First-principles data

With B3LYP-D4/C-PCM, we obtain for the first transition state in the aqueous cleavage of the Ge-Se bond of GeH2(OH)-SeGeH3 (a cluster model of GeSe) by acid hydrolysis with H3O⁺ (3 further explicit waters, etchant at 1 mol/L, associative path; at this point: 4 H transfers) a d(Ge–Se) for the bond to the leaving group of 2.482 Å and a magnitude of the unstable-mode frequency of 37 cm^-1.